DFT results

| compound | space group | method | bulk modulus B0 [GPa] |
|---|---|---|---|
| cadmium mercury zinc sulfide (CdHgZn2S4) | #156 | PBEsol | 67 |
| ScInGeSiO7 | P1 | SevenNet-l3i5 (machine-learned potential) | 139 |
| Ti3CN2 | Immm | PET-OMAD-S (machine-learned potential) | 274 |
| tantalum niobium phosphide (TaNbP2) | #7 | PBEsol | 212 |
| Al4B4As5PSb2 | P1 | SevenNet-0 (machine-learned potential) | 83 |
| magnesium indium aluminum oxide (MgInAlO4) | #160 | PBEsol | 167 |
| Fe4Cu2PtNi | Amm2 | PET-OMat-S (machine-learned potential) | 164 |
| Zn8S4Se3Te | #6 | PET-OMAD-S (machine-learned potential) | 66 |